Calculated properties

Calculations on CsK₂Au₃ (P4/mmm, tetragonal) with r²SCAN yield a mean Cs Bader volume of 35.0 Å³, a mean K Bader volume of 20.5 Å³ and a mean Au Bader volume of 40.3 Å³. With r²SCAN, we obtain for SrAg3In2 (P63/mmc) a mean Sr Bader volume of 21.0 Å³, a mean Ag Bader volume of 23.8 Å³ and a mean In Bader volume of 25.9 Å³. Calculations on CeRhSi3 (I4mm) with r²SCAN yield a mean Ce Bader volume of 19.5 Å³, a mean Rh Bader volume of 20.8 Å³ and a mean Si Bader volume of 15.7 Å³. Calculations on ScPd₉Ga₂ (P4/mmm, tetragonal) with r²SCAN yield a mean Sc Bader volume of 9.8 Å³, a mean Pd Bader volume of 16.2 Å³ and a mean Ga Bader volume of 12.0 Å³. With r²SCAN, we obtain for Sc₄RhZn₃ (P4/mmm, tetragonal) a mean Sc Bader volume of 11.7 Å³, a mean Rh Bader volume of 25.4 Å³ and a mean Zn Bader volume of 23.9 Å³. Calculations on terbium monobromide (R-3m, rhombohedral) with r2SCAN+rVV10 yield a mean Tb Bader volume of 26.9 Å³ and a mean Br Bader volume of 33.8 Å³. Calculations on samarium iodate (P2₁/c, monoclinic) with r²SCAN yield a mean Sm Bader volume of 14.9 Å³, a mean I Bader volume of 17.7 Å³ and a mean O Bader volume of 15.3 Å³. With r²SCAN, we obtain for Gd₃NSe₃ (Pnma, orthorhombic) a mean Gd Bader volume of 17.3 Å³, a mean N Bader volume of 16.1 Å³ and a mean Se Bader volume of 33.1 Å³.